Calculated properties

We ran r2SCAN+rVV10 on the reaction OH* + EtSH → SEt* + H2O (surface group's replacement) on hydroxylated α-Al2O3(0001) with 15.3 bridging OH/nm² (slab model with a 1.37 nm² lateral cell) and found that its Bader charge on the reacting O atom in the transition state is -1.33 e, its Bader charge on the reacting S atom in the transition state is -0.70 e and its Bader charge on the reacting H atom in the transition state is 0.58 e.